First-principles data

In8P5As3 (Cm); GFN1-xTB (tight binding); incompressibility 62 GPa
Nb<sub>2</sub>WSi<sub>6</sub> (C222), Al substitutional on Si (Al<sub>Si</sub>) (next to 2 Nb, 9 Si and 3 W), dopant: Al, 16.7%; LDA (VWN); N(E) within ~0.4 eV of E<sub>F</sub> 0.329 states/eV per atom
Pd3V2S8, sheet; DFT (r2SCAN); calculated largest eigenvalue gap in the neighborhood of the Fermi level 2.015 eV; calculated HOMO-LUMO energy gap ΔE<sub>HL</sub> 2.015 eV
ZrCoSi<sub>3</sub> (Cmmm); DFT (LDA); N(E) within ~0.2 eV of E<sub>F</sub> 0.313 states/eV per atom